First-principles data

With r²SCAN+rVV10 with HSE06 band edges, we obtain for the orthorhombic Au₂O₃(010)/cubic ZnS(110) heterojunction a valence offset (film less substrate) of -0.50 eV and a conduction offset (film less substrate) of -1.40 eV.

Calculations on I-42d CuAlS2(101) on I-42d CuGaS2(101), fit 2 with r²SCAN+rVV10 (remark: not checked against measurements) yield a valence offset (film less substrate) of -0.19 eV and a conduction offset (film less substrate) of 0.76 eV.

Calculations on the tetragonal AgGaS₂(103)/tetragonal AgAlS₂(103) heterojunction, coincidence cell 4 with r²SCAN+rVV10 (remark: not checked against measurements) yield a valence offset (film less substrate) of 0.25 eV and a conduction offset (film less substrate) of -0.69 eV.

With r²SCAN+rVV10 with HSE06 band edges, we obtain for the orthorhombic ScAlO₃(100)/cubic InP(110) heterojunction a valence offset (film less substrate) of -3.25 eV and a conduction offset (film less substrate) of 1.90 eV.

With r²SCAN+rVV10 with HSE06 band edges, we obtain for P63mc GaN(10-10) on P41212 SiO2(001) a valence offset (film less substrate) of 1.65 eV and a conduction offset (film less substrate) of -2.71 eV. In experiments on the interface of GaN with SiO2, the valence band offset is 3.2 eV (GaN's edge is the higher, PEALD SiO2, XPS). In experiments on the interface of GaN with SiO2 (amorphous), the conduction band offset is 3.6 eV (in size, film).

Calculations on the hexagonal MgTe(112̄0)/orthorhombic ZnSb(100) heterojunction with r²SCAN+rVV10 with HSE06 band edges yield a valence offset (film less substrate) of -1.62 eV and a conduction offset (film less substrate) of 0.82 eV.

With r²SCAN+rVV10 with HSE06 band edges, we obtain for the tetragonal MgH₂(100)/cubic ZrO₂(111) heterojunction a valence offset (film less substrate) of 0.52 eV and a conduction offset (film less substrate) of 0.41 eV.

Calculations on the hexagonal CdSe(112̄0)/trigonal CaSb₂O₆(101̄2) heterojunction with r²SCAN+rVV10 with HSE06 band edges yield a valence offset (film less substrate) of 2.83 eV and a conduction offset (film less substrate) of -0.52 eV.